a mean-field microkinetic model on rev-vdW-DF2 (worse than guessing on published processes) predicts that thermal ALD of Cu on Cu(111) from Cu(P(CH3)3)(acac), then O2, then H2 (doses: 10 Pa for 2 s then 100 Pa for 10 s then 100 Pa for 10 s, with 5 s purges, acac: acetylacetonate) (remark: this model missed its lab check; the model has no sink for the precursor's carbon, so any that stays limits growth; saturation is unsure, as dense layers rebuild the surface; unlimited, CVD-like growth from an endless supply of gas, with solid C favoured) has a net Cu growth per cycle (100 °C) of 150 atoms/nm², a net Cu growth per cycle (200 °C) of 77000 atoms/nm², a net Cu growth per cycle (300 °C) of 1300 atoms/nm² and a net Cu growth per cycle (400 °C) of 2300 atoms/nm². HISS gives the point defect C<sub>O</sub> in polar orthorhombic hafnia [Pca2<sub>1</sub>, no. 29] (on O bonded to 4 Hf at 2.18 Å on average, magnetization 1 μB per cell at charge -1 and 0 μB per cell at charge -2) a mass-weighted displacement ΔQ between the charge states (-1/-2) of 3.02 amu^½ Å and a largest displacement of an atom between the charge states (-1/-2) of 0.11 Å. r2SCAN+rVV10 gives the reaction In(CH3)3(g) → In(CH3)2* + CH3* (dissociative adsorption; In(CH3)2 goes to the Sb atom and CH3 to the Al atom) at two bonded surface atoms (bare Al and bare Sb) on clean AlSb (110) (1.61 nm² surface cell) (remark: not checked against measurements) a reaction energy (from the separated reactants to the product) of -1.98 eV. HSE06 gives the In<sub>Sn</sub>–Ga<sub>Sn</sub> center in rutile tin dioxide (charge -1, spin 1/2, about Cs symmetry, nucleus: Sn with 6 O at 2.06 to 2.08 Å, 4.79 Å from the atom with the most spin, mean of 2 alike) (remark: the isotropic part lacks core polarization) an isotropic ¹¹⁹Sn hyperfine coupling a of 10.7 MHz and an axial ¹¹⁹Sn hyperfine coupling b (A∥ = a + 2b) of -0.78 MHz. HSE06 band edges on the r2SCAN+rVV10 line-up gives a ferroelectric Pca2_1 Hf<sub>0.5</sub>Zr<sub>0.5</sub>O<sub>2</sub>(001) film sandwiched between Mo(110) electrodes under short-circuit conditions (8 cation planes thick, ordered alloy, bcc Mo strained to fit the film, abrupt single-domain model, polarization counted from cubic fluorite, with Mo in place of all the outermost cations and 1 O added for each outermost cation at its top interface, polarized toward the top interface) (remark: this method missed its lab check) an electron barrier (interface that the polarization points away from) of 2.07 eV, an electron barrier (interface that the polarization points toward) of 2.78 eV, a hole barrier (interface that the polarization points away from) of 3.72 eV and a hole barrier (interface that the polarization points toward) of 3.01 eV. RPBE//r2SCAN+rVV10 gives the ligand transfer F* + CCl4 → Cl* + CFCl3, which hands Cl to a top Al atom (originally bonded to 5 F) on surface site with coordination number 5 on α-AlF<sub>3</sub>(01-12) (1.92 nm² surface cell) (remark: r2SCAN+rVV10 missed its lab check on barriers; the saddle may be that of another motion) an activation barrier (from the adsorbed state) of 0.76 eV, a transition-state energy (relative to the separated reactants) of 1.15 eV and a reverse barrier (from the adsorbed products) of 0.05 eV. LAK on r2SCAN geometries gives an O atom (bonded to 3 In at 2.09 to 2.17 Å) in In<sub>2</sub>O<sub>3</sub> in the amorphous phase (defect-free quenched configuration #5) (remark: such values missed their lab check; a learned potential made the glass) a quadrupole coupling C_Q of ¹⁷O of 3.75 MHz. PBEsol + harmonic transition-state theory on rescaled r2SCAN geometries and vibrations gives an additional C atom in a-Ti<sub>47</sub>N<sub>33</sub>O<sub>20</sub> (average over simulation cells, without tunneling correction) (remark: not checked against measurements; a site's energy may be too low, if the glass itself settled; a most stable site has a host atom moved to another place, and a lower one may have been missed; an unconverged hop may be higher; the chain of hops may not join up in DFT; for H in metallic glasses such barriers are mostly above the measured ones; a learned potential made the glass; may be off by several orders of magnitude) a log10 of the diffusivity in m²/s (25 °C) of -82.3, a log10 of the diffusivity in m²/s (100 °C) of -67.1 and a log10 of the diffusivity in m²/s (400 °C) of -40.1.